Computed values

Ca2N (dicalcium nitride) (R-3m, #166), substitutional carbon on the nitrogen site (CN), 8.33% C; r2SCAN; electronic density of states near the Fermi level (within about 0.4 eV) 0.310 states/eV per atom
WMo2 (P-3m1), under +1.2% of biaxial strain in the (0001) plane ({111} on the underlying cubic axes); PBEsol; electronic density of states near the Fermi level (within about 0.4 eV) 0.609 states/eV per atom
TaSi4C5 (P3m1, #156), substitutional indium on the silicon site (InSi) (site 4 of 4), 1 in 28; PBEsol; electronic density of states near the Fermi level (within about 0.4 eV) 0.200 states/eV per atom
orthorhombic Ni3Sn2; r2SCAN; electronic density of states near the Fermi level (within about 0.4 eV) 0.532 states/eV per atom